First-principles data

Experimentally, undoped GaP (zinc blende, F-43m) has a band gap of 2.26 eV (indirect). An indium-for-gallium substitution in GaP (1 of 16 replaced) was studied in PBE, where its computed largest gap near E_F equals 1.452 eV and its computed occupied-unoccupied gap equals 1.452 eV.
Within HSE06, a tellurium-for-bromine substitution (site 2 of 2) in Li3Cl2Br in #156 (1 of 8 replaced) is found to have a computed largest gap near E_F of 3.450 eV, a computed occupied-unoccupied gap of 0.000 eV, a total spin magnetic moment of the cell of 1 Bohr magnetons and a largest local magnetic moment (spin contribution) of 0.479 Bohr magnetons.
Sb substituting for Te in WMoS3Te in P3m1 (1 in 4) was studied in LAK, where its computed largest gap near E_F equals 0.313 eV and its computed occupied-unoccupied gap equals 0.000 eV.
A nitrogen-for-oxygen substitution (site 3 of 4) in Ge3SiO8 in #10 (12.5% N-doped) was studied in HSEsol, where its computed largest gap near E_F equals 2.348 eV, its computed occupied-unoccupied gap equals 2.348 eV, its total spin magnetic moment of the cell equals 1 Bohr magnetons and its largest local magnetic moment (spin contribution) equals 0.607 Bohr magnetons.
Ge5SiN8 in #6 was studied in BLYP+D3, where its computed largest gap near E_F equals 2.627 eV and its computed occupied-unoccupied gap equals 2.627 eV.
A neutral oxygen-site vacancy (site 3 of 4) in Na3LiAl4O8 in #5 (periodic cell with 32 atoms) was studied in HSE06, where its computed largest gap near E_F equals 3.935 eV and its computed occupied-unoccupied gap equals 3.935 eV.
A neutral silicon-site vacancy (site 3 of 4) in GeSi2N4 in #6 (periodic cell with 28 atoms) was studied in PBEsol, where its computed largest gap near E_F equals 2.727 eV and its computed occupied-unoccupied gap equals 0.000 eV.
Within PBEsol, a neutral molybdenum-site vacancy (next to 3 S and 3 Te) in a sheet of Mo4SeS3Te4 (periodic cell with 36 atoms) (remark: doubtful: the moment doesn't fit the electron count, so bands are partly filled on this k-mesh) is found to have a computed largest gap near E_F of 0.302 eV and a computed occupied-unoccupied gap of 0.000 eV.
Within PBEsol, LaYAl2O6 in #44 is found to have a computed largest gap near E_F of 4.095 eV and a computed occupied-unoccupied gap of 4.095 eV.
Within HSE06@PBE, a selenium-for-tellurium substitution in CdZn3S3Te in #156 (1 of 4 replaced) is found to have a computed largest gap near E_F of 1.274 eV and a computed occupied-unoccupied gap of 1.274 eV.
Within PBE0@PBE, smithsonite (ZnCO3) in R-3c is found to have a computed largest gap near E_F of 6.697 eV and a computed occupied-unoccupied gap of 6.697 eV.
Within PBE0@PBE, a neutral oxygen-site vacancy (next to 1 Ge, 1 Si and 1 Sn) in Sn2SiGeO8 in #71 (periodic cell with 24 atoms) is found to have a computed largest gap near E_F of 3.534 eV and a computed occupied-unoccupied gap of 3.534 eV.
Experiment gives Ba0.5Sr0.5TiO3 (alloy, Pm-3m) an optical gap of 3.05 eV (film, spin-coated at 5500 rpm on Si(100), annealed 850 C, reflectance Tauc plot). BaSrTi2O6 in Imm2 was studied in HSEsol, where its computed largest gap near E_F equals 3.519 eV and its computed occupied-unoccupied gap equals 3.519 eV.
As substituting for Si (site 5 of 13) in GeSi13 in R3m (1 in 39) was studied in GFN1-xTB (tight binding), where its computed largest gap near E_F equals 0.439 eV and its computed occupied-unoccupied gap equals 0.000 eV.
Within HSE06@PBE, Zn3SeTe2 in #119 is found to have a computed largest gap near E_F of 1.975 eV and a computed occupied-unoccupied gap of 1.975 eV.
In the lab, In0.25Ga0.75As (alloy, F-43m) shows a band gap of 1.18 eV (film, strained on GaAs, optical measurement). A silicon-for-arsenic substitution in InGa3As4 in #215 (25% Si-doped) was studied in LDA, where its computed largest gap near E_F equals 0.224 eV and its computed occupied-unoccupied gap equals 0.000 eV.